Calculated properties

perovskite modification of LaLuO$_3$, coherently strained (001) film, biaxial ε$_∥$ = +2%, P21/m symmetry by r²SCAN+rVV10 (remark: not checked against measurements; 4f levels left out) → share of O in the valence band edge 0.88, share of Lu in the valence band edge 0.07, share of La in the valence band edge 0.05, share of La in the conduction band edge 0.73, share of Lu in the conduction band edge 0.25
TiO$_2$ in the rutile structure with Hf occupying 1 of the Ti sites in 8 formula units, coherently strained (001) film, biaxial ε$_∥$ = -2%, C2/m symmetry by r²SCAN+rVV10 (remark: not checked against measurements) → share of O in the valence band edge 0.99, share of Ti in the conduction band edge 0.95
rutile TiO$_2$ with 2 Ti replaced by Al and 1 oxygen vacancy in a supercell of 16 formula units, lowest-energy configuration found, (100) film under +1% biaxial strain, space group P1 by r²SCAN+rVV10 (remark: not checked against measurements; the rutile cell can't hold a distortion that may lower it) → share of O in the valence band edge 0.98, share of Ti in the conduction band edge 0.95, share of O in the conduction band edge 0.05
rutile TiO$_2$ with 2 Ti replaced by Al and 1 oxygen vacancy in a supercell of 8 formula units, epitaxial (110) film at a biaxial strain of +2%, most stable of the arrangements tested, Cm phase by r²SCAN+rVV10 (remark: not checked against measurements) → share of O in the valence band edge 0.98, share of Ti in the conduction band edge 0.91, share of O in the conduction band edge 0.08